{"formula": "second intermediate in the aqueous cleavage of the Ge-O bond of Ge(OH)F2-OSiH3 (a cluster model of SiGe's oxide) by H2O2 (keeping its O-O bond)", "case": "3 further explicit waters, etchant at 1 mol/L, associative path; at this point: adduct", "xc": "ωB97M-V/SMD//B3LYP-D4", "Ge-O WBO (bond to leaving group)": 0.73, "IAO partial charge of the central Ge [e]": 1.80, "IAO charge on the leaving O [e]": -0.98}